DFT results

Task: estimate the HSE06 (partly with r²SCAN force constants) + T-matrix result for Au at the Ge position in zinc blende Ge0.5Si0.5 in F-43m (ordered model, q = +1) (remark: not checked against measurements; rough, as its electronic state depends on the k-points; the real, disordered material conducts heat much less well; rough, as an atom is too loosely held to be harmonic; the force constants are rough).
Answer: lowest resonant phonon-scattering frequency, sharp or broad, from the scattering phase shifts 0.69 THz